Formula & Case & Functional & Remark & Initial-state O 1s binding-energy shift (relative to its element's mean in the defect-free film) [eV] & Initial-state O 1s binding-energy shift (relative to the same atom without the defect) [eV] \\
\hline
a-InGaZnO4 (low density, 5.53 g/cc) & O atom (bonded to 3 In and 1 Zn; 2.61 Å from the defect) at an O vacancy (charge 0; the missing O was bonded to 2 In and 1 Ga; nearest metals In at 1.5 Å, Ga at 1.7 Å, In at 2.5 Å, Zn at 3.2 Å and In at 3.5 Å) & r2SCAN & not checked against measurements; a learned potential made the glass; with the core hole its sign may differ & 0.07 & 0.12 \\